DFT results

## C$_{19}$H$_{7}$BF$_{10}$O (P$\bar{1}$)
r2SCAN+rVV10 results
NN C–H separation: 1.08 Å
NN C–F separation: 1.33 Å
NN B–O separation: 1.34 Å
d$_{NN}$(C–C): 1.38 Å

## Rb$_{2}$Bi(ClO$_{4}$)$_{5}$ (P$\bar{1}$)
r2SCAN meta-GGA results
principal EFG component V$_{zz}$ at the Bi site: -22.1 ×10²¹ V/m²
EFG asymmetry parameter η at the Bi site: 0.86
Bi quadrupolar coupling magnitude: 225 MHz
highest zero-field quadrupole resonance frequency of the Bi nuclei: 35.2 MHz

## GdAuSe$_{2}$ (P$\bar{4}$2$_{1}$m)
r2SCAN meta-GGA results
ΔE$_{f}$: -1.3 eV atom⁻¹

## La$_{2}$NiCuZn$_{4}$ (Amm2)
r2SCAN meta-GGA results
interband contribution to ε$_{2}$ at 0.5 eV: 63
interband contribution to ε$_{2}$ at 0.75 eV: 47
interband contribution to ε$_{2}$ at 1 eV: 34
interband contribution to ε$_{2}$ at 1.25 eV: 28
interband contribution to ε$_{2}$ at 1.5 eV: 24
interband contribution to ε$_{2}$ at 2 eV: 28

## NaScGa$_{2}$Cl$_{6}$ (P2$_{1}$/c)
r2SCAN+rVV10 results
ΔE$_{f}$: -1.7 eV atom⁻¹

## CsAcHfS4 (P21/m)
r2SCAN+rVV10 results
mean net atomic charge of Cs from Bader analysis: 0.83 e
mean net atomic charge of Ac from Bader analysis: 2.10 e
mean net atomic charge of Hf from Bader analysis: 2.06 e
mean net atomic charge of S from Bader analysis: -1.25 e

## NdMn$_{12}$ (I$\bar{4}$m2)
r2SCAN meta-GGA results
interband contribution to ε$_{2}$ at 3 eV: 14
interband contribution to ε$_{2}$ at 5 eV: 8.2

## CaNi$_{4}$Sn (F$\bar{4}$3m)
r2SCAN meta-GGA results
ΔE$_{f}$: -0.2 eV atom⁻¹

## BeGeBr$_{4}$ (Cmcm)
r2SCAN+rVV10 results
DOS effective mass m*$_{DOS}$ (holes): 6.5 m0
N$_{V}$ (300 K): 4.2e+20 per cm³
E(VB) − E(VB−1): 0.00 eV

## ScPd (Pm$\bar{3}$m)
r2SCAN meta-GGA results
ω$_{p}$: 6.82 eV
rms Fermi velocity ⟨v_F²⟩^(1/2): 7.29 ×10⁵ m/s
product of resistivity and mean free path: 7.81 ×10⁻¹⁶ Ω m²

## PdCuGa$_{2}$ (P4/mmm)
r2SCAN meta-GGA results
volume-normalized absorption cross section of a small nanosphere in water (400–700 nm): 18 μm²/μm³
volume-normalized absorption cross section of a small nanosphere in water (700–1350 nm): 3.3 μm²/μm³

## Y$_{5}$TiP$_{6}$ (C2/m)
r2SCAN meta-GGA results
interband contribution to ε$_{2}$ at 3 eV: 11
interband contribution to ε$_{2}$ at 5 eV: 8.5